crystal	system	method	r(C-La) at the TS, bond formed [Å]	r(Zn-F) at the TS, bond formed [Å]	Zn-C separation at the saddle point (bond broken in the reaction) [Å]	r‡(F-La), shorter of two cleaved bonds [Å]	F-La distance at the transition state, a bond that the reaction breaks, longer of two [Å]	minimum possible magnitude of the TS imaginary frequency [cm⁻¹]
(0001) LaF3	ligand transfer F* + Zn(CH3)2 → CH3* + ZnF(CH3), which hands CH3 to a top La atom (originally bonded to 9 F), in-plane supercell area: 1.33 nm2	r2SCAN+rVV10	2.60	1.86	2.93	2.52	2.54	82